Computed values

* FrNa₂AsS₄ (space group I4̄2m, No. 121): DFT-PBEsol volume per atom 28.4 Å^3/atom
* Mo₂CoB₂ (space group Immm, No. 71): optPBE-vdW average DOS within approximately ±0.2 eV of the Fermi level 0.543 states/eV per atom
* NaGaSTe (space group Cc): WC formation energy -0.78 eV atom⁻¹
* Ca₄H₆BrCl (space group C2/m, No. 12), +1.5% biaxial strain in (010), no Poisson relaxation: DFT-PBEsol min. optical phonon freq. at Γ (imag. as negative) 92.89 1/cm, average high-frequency dielectric constant 4.974, directionally averaged long-wavelength refractive index 2.230